Computed values

Rh(111)/Pca2_1-Hf₀.₅Zr₀.₅O₂(111)/Rh(111) junction in short circuit, 6 cation planes thick, ordered alloy, fcc Rh strained to fit the film, abrupt single-domain model, polarization counted from cubic fluorite, with 1 O added for each outermost cation at its top interface, polarized away from the top interface, planes counted from the interface that the polarization points away from by r2SCAN+rVV10 (remark: not checked against measurements) -> local cation–anion polar displacement normal to the interface at cation plane 1 0.20 Å, local cation–anion polar displacement normal to the interface at cation plane 2 0.12 Å, local cation–anion polar displacement normal to the interface at cation plane 3 0.13 Å, local cation–anion polar displacement normal to the interface at cation plane 4 0.14 Å, local cation–anion polar displacement normal to the interface at cation plane 5 0.13 Å, local cation–anion polar displacement normal to the interface at cation plane 6 0.18 Å
polar Pca2_1 HfO₂(111) slab between the (0001) faces of two ruthenium electrodes shorted together, 6 cation planes thick, hcp Ru strained to fit the film, abrupt single-domain model, polarization counted from cubic fluorite, with 1/2 O added and 1/2 H added for each outermost cation at its top interface, polarized away from the top interface, planes counted from the interface that the polarization points away from by r2SCAN+rVV10 (remark: not checked against measurements) -> local cation–anion polar displacement normal to the interface at cation plane 1 0.16 Å, local cation–anion polar displacement normal to the interface at cation plane 2 0.15 Å, local cation–anion polar displacement normal to the interface at cation plane 3 0.16 Å, local cation–anion polar displacement normal to the interface at cation plane 4 0.16 Å, local cation–anion polar displacement normal to the interface at cation plane 5 0.16 Å, local cation–anion polar displacement normal to the interface at cation plane 6 0.21 Å